Computed values

* TiN(111), with a full layer of O in the places of the next N, and H on one O in three, carrying the product of O-H* + MoCp2H2 → O-MoH(C5H5)2* + H2, H2 adsorbed, 0.93 nm² cell: transition-state theory on rev-vdW-DF2//r2SCAN+rVV10 (remark: not checked against measurements; the precursor's own reaction is doubtful; the reference surface relaxed to a lower form) log10 of the rate constant for non-dissociative desorption in s⁻¹ at 450 °C 13.1
* bare W(110) slab, pentakis(dimethylamido)tantalum adsorbed on a full inhibitor layer of butanethiol (bound by BuSH → C4H9S* + ½ H2; 6.1 per nm²), less one molecule per cell,, 1.48 nm² cell: transition-state theory on optB88-vdW//r2SCAN+rVV10 (remark: not checked against measurements; the reference layer relaxed to a lower form; with estimated vibrations) log10 of the rate constant for non-dissociative desorption in s⁻¹ at 150 °C 10.2, log10 of the rate constant for non-dissociative desorption in s⁻¹ at 250 °C 12.1
* bare Ru(0001) slab, bis(ethylcyclopentadienyl)ruthenium adsorbed on a full inhibitor layer of imidazole (bound by imidazole → C3H3N2* + ½ H2; 4.4 per nm²), 1.57 nm² cell: transition-state theory on rev-vdW-DF2//r2SCAN+rVV10 (remark: not checked against measurements; with estimated vibrations) log10 of the rate constant for non-dissociative desorption in s⁻¹ at 150 °C 12.6
* bare Cu(111), triisobutylaluminium adsorbed on a full inhibitor layer of aniline (bound by aniline → C6H6N* + ½ H2; 5.4 per nm²), less one molecule per cell,, 1.48 nm² cell: transition-state theory on optB88-vdW//r2SCAN+rVV10 (remark: not checked against measurements; with estimated vibrations) log10 of the rate constant for non-dissociative desorption in s⁻¹ at 150 °C 9.3, log10 of the rate constant for non-dissociative desorption in s⁻¹ at 250 °C 11.3, log10 of the rate constant for non-dissociative desorption in s⁻¹ at 350 °C 12.6
* low-cristobalite SiO₂(101) carrying 4.9 Si-H moieties per nm², bis(ethylbenzene)molybdenum adsorbed, 1.63 nm² cell: transition-state theory on ωB97M-V//r2SCAN+rVV10 (remark: not checked against measurements) log10 of the rate constant for non-dissociative desorption in s⁻¹ at 150 °C 10.9, log10 of the rate constant for non-dissociative desorption in s⁻¹ at 250 °C 12.3
* amorphous HfO2 with 6.7 OH per nm², Hf(NO3)4 adsorbed on a full inhibitor layer of aniline (bound by aniline + OH* → C6H6N* + H2O; 4.2 per nm²), 1.19 nm² cell: transition-state theory on optB88-vdW//r2SCAN+rVV10 (remark: not checked against measurements; one patch of a glass that a learned potential made; with estimated vibrations) log10 of the rate constant for non-dissociative desorption in s⁻¹ at 150 °C 10.7, log10 of the rate constant for non-dissociative desorption in s⁻¹ at 250 °C 12.1, log10 of the rate constant for non-dissociative desorption in s⁻¹ at 350 °C 12.9
* β-Si3N4(0001) with 6.0 OH and 6.0 NH per nm², carrying the product of O-H* + Ru(cymene)(chd) → O-Ru(cymene)(chd·H)*, H2 adsorbed, 1.50 nm² cell: transition-state theory on optB88-vdW//r2SCAN+rVV10 (remark: not checked against measurements; the slab has a lower form) log10 of the rate constant for non-dissociative desorption in s⁻¹ at 150 °C 12.8, log10 of the rate constant for non-dissociative desorption in s⁻¹ at 250 °C 12.9, log10 of the rate constant for non-dissociative desorption in s⁻¹ at 350 °C 12.9, log10 of the rate constant for non-dissociative desorption in s⁻¹ at 450 °C 12.9
* bare Mo(110) slab, H2 adsorbed on a full inhibitor layer of C6H6 (bound by C6H6 → C6H5* + ½ H2; 2.6 per nm²), 1.54 nm² cell: transition-state theory on r2SCAN+rVV10 (remark: this method missed its lab check on layers' densities and losses) log10 of the rate constant for non-dissociative desorption in s⁻¹ at 450 °C 13.1
* Cl/Si₀.₅Ge₀.₅(100)-(2×1) (two Cl per dimer, one on each atom), GeCl4 adsorbed, 1.22 nm² cell: transition-state theory on HSE06-D3(BJ)//r2SCAN+rVV10 (remark: not checked against measurements; one random arrangement of the alloy) log10 of the rate constant for non-dissociative desorption in s⁻¹ at 150 °C 12.6
* amorphous WO3 with 4.1 OH per nm² (a model of tungsten's native oxide), carrying the product of O-H* + RuCp2 → O-Ru(C5H5)* + CpH, H2 adsorbed, 1.46 nm² cell: transition-state theory on rev-vdW-DF2//r2SCAN+rVV10 (remark: not checked against measurements; one patch of a glass that a learned potential made; the precursor's own reaction is doubtful) log10 of the rate constant for non-dissociative desorption in s⁻¹ at 150 °C 12.2, log10 of the rate constant for non-dissociative desorption in s⁻¹ at 250 °C 12.2, log10 of the rate constant for non-dissociative desorption in s⁻¹ at 350 °C 12.2, log10 of the rate constant for non-dissociative desorption in s⁻¹ at 450 °C 12.1
* OH/H-terminated Si(100)-(2×1) (one of each per dimer, all OH on the same side of the dimer row), HfCl4 adsorbed on a full inhibitor layer of (dimethylamino)trimethylsilane (bound by SiMe3(NMe2) + H* → SiC3H9* + C2H7N; 3.4 per nm²), 1.18 nm² cell: transition-state theory on HSE06-D3(BJ)//r2SCAN+rVV10 (remark: not checked against measurements; with estimated vibrations) log10 of the rate constant for non-dissociative desorption in s⁻¹ at 150 °C 12.9